Q: What does DFT-PBEsol give for Mg randomly substituted for Si in orthorhombic NiSi (Pnma, #62) (concentration 6% on the silicon sublattice, 3.1 per 100 sites overall)?
A: The typical d<sub>NN</sub>(Mg–Mg) is 4.49 Å, the typical d<sub>NN</sub>(Mg→Si) is 2.72 Å, the typical d<sub>NN</sub>(Mg→Ni) is 2.44 Å, the typical d<sub>NN</sub>(Si–Si) is 2.64 Å, the typical d<sub>NN</sub>(Si→Ni) is 2.27 Å and the typical d<sub>NN</sub>(Ni–Ni) is 2.63 Å.

Task: estimate the DFT-PBEsol result for randomly placed Mg atoms on Ti sites in TiSi2 (Fddd) (6.2 per 100 lattice sites, or 19% of the Ti sites).
Answer: typical d<sub>NN</sub>(Mg–Mg) 4.24 Å, typical d<sub>NN</sub>(Mg→Ti) 3.17 Å, typical d<sub>NN</sub>(Mg→Si) 2.61 Å, typical d<sub>NN</sub>(Ti–Ti) 3.19 Å, typical d<sub>NN</sub>(Ti→Si) 2.53 Å and typical d<sub>NN</sub>(Si–Si) 2.50 Å